According to ωB97X-D3(BJ), gaseous LuF3 (name: lutetium trifluoride) has a Lu(center)–F(ligand) distance of 1.969 Å and a F–Lu–F angle of 120 °.